r2SCAN meta-GGA gives nickel iridium oxide (Ni3IrO6) (space group R3) an atomic volume of 9.7 Å³ per atom.
r2SCAN meta-GGA predicts that V8Ag7GdO8F32 (space group P1) has a heat of formation of -2.62 eV/atom.